First-principles data

stishovite (silicon(IV) oxide) by revPBE+D3(BJ) (remark: doubtful: it includes the strain energy of another functional's geometry) -> ΔE relative to P41212 37.84 meV per atom
CO2 (carbon dioxide) (#181) by LDA -> ΔE relative to P41212 245.2 meV per atom